Simulation summary

GaNaAsH (#156); DFT-PBEsol; shear modulus (Hill average) 23.74 GPa; Young's modulus (Hill average) 57.95 GPa; elastic constant C11 102.7 GPa; elastic constant C12 30.38 GPa; elastic constant C13 15.13 GPa